Calculated properties

Crystal, Case, Functional, Remark, Result
SiF4 adsorbed at the bare (0001) face of α-Al2O3, "molecular adsorption, coverage 0.73 nm⁻²", r²SCAN+rVV10, "partly dissociated, with a bond stretched by over 18%; a bond of the surface opens", net Bader charge on the adsorbate -0.10 e; vacuum level shift on adsorption 0.39 eV
CHCCHCHCCHO* on W(110), -, rev-vdW-DF2, -, net Bader charge on the adsorbate -2.56 e; work function change on adsorption (one adsorbate per 1.14 nm²) -0.58 eV; highest harmonic wavenumber of the adsorbate 3029 cm-1
Co(CH3C(O)CHC(CH2)O)(acac) adsorbed on Co/Si-terminated CoSi(100), acac: acetylacetonate, rev-vdW-DF2, -, net Bader charge on the adsorbate -1.36 e; work function change on adsorption (one adsorbate per 1.56 nm²) -0.78 eV; highest harmonic wavenumber of the adsorbate 3104 cm-1
C2H5 adsorbed on the Al-terminated θ-CuAl2(001) surface, -, rev-vdW-DF2, -, net Bader charge on the adsorbate -0.72 e; work function change on adsorption (one adsorbate per 1.46 nm²) 0.04 eV; highest harmonic wavenumber of the adsorbate 2966 cm-1
"RuO4 adsorbed on TiN(111), with a full layer of O in the places of the next N, and H on one O in three", "coverage 1.08 per nm², intact", r²SCAN+rVV10, "partly dissociated, with a bond stretched by over 18%; an idealized termination; a bond of the surface opens", net Bader charge on the adsorbate -2.12 e; work function change on adsorption 1.40 eV
"clean NiSi(010) with adsorbed O2, face indexed in Pnma with b the shortest axis", "molecular adsorption, coverage 0.89 nm⁻²", r²SCAN+rVV10, "the thin slab distorts; the surface is metastable, as it has a lower form; at best metastable, as a reacted form is lower in r2SCAN+rVV10", net Bader charge on the adsorbate -1.68 e; work function change on adsorption 0.44 eV; magnitude of the adsorbate's Hirshfeld spin moment 0.00 μB
Al(C2H5)3 adsorbate on the NiAl(110) slab with mixed Al–Ni termination and a pre-existing adlayer of 5.3 C2H5 units per nm², periodic surface cell of 0.94 square nanometres, rev-vdW-DF2, the layer rearranges into a lower form than its reference; an adsorbed state may be short-lived, net Bader charge on the adsorbate 0.00 e; work function change on adsorption 0.22 eV; highest harmonic wavenumber of the adsorbate 2980 cm-1
SO2 on the bare molybdenum (110) surface, "molecular adsorption, coverage 0.89 nm⁻²", r²SCAN+rVV10, "at best metastable, as a reacted form is lower in r2SCAN+rVV10", net Bader charge on the adsorbate -1.33 e; work function change on adsorption 0.01 eV
"HfI4 adsorbed on an amorphous Si2N2O surface terminated with 1.7 NH2, 3.4 OH and 3.4 NH groups per nm²", "molecular adsorption, coverage 0.85 nm⁻²", r²SCAN+rVV10, "one small patch, and a learned potential made the glass; the surface is metastable, as it has a lower form; a bond of the surface opens", net Bader charge on the adsorbate -0.08 e; vacuum level shift on adsorption 1.84 eV
clean Si0.5Ge0.5(100)-p(2×2) with buckled dimers and adsorbed H2O, "molecular adsorption, coverage 0.82 nm⁻²", r²SCAN+rVV10, one random arrangement of the alloy, net Bader charge on the adsorbate -0.04 e; vacuum level shift on adsorption -0.58 eV
"SiMeCl3 adsorbed on Ir(111), with a quarter layer of O in fcc hollows (2×2)", "molecular adsorption, coverage 0.98 nm⁻²", r²SCAN+rVV10, "at best metastable, as a reacted form is lower in r2SCAN+rVV10", net Bader charge on the adsorbate 0.09 e; work function change on adsorption -0.65 eV
SiClCH3 on tetragonal MoSi2(112) with Si termination, -, rev-vdW-DF2, -, net Bader charge on the adsorbate 0.06 e; work function change on adsorption (one adsorbate per 1.24 nm²) 0.05 eV; highest harmonic wavenumber of the adsorbate 3023 cm-1